Simulation summary

r2SCAN run on Hf₂Ta₂C₃ (space group R3̄m) finished: net magnetization = 0.00 μB/atom
r2SCAN run on Ti₆AuIn (space group Pm3̄) finished: net magnetization = 0.00 μB/atom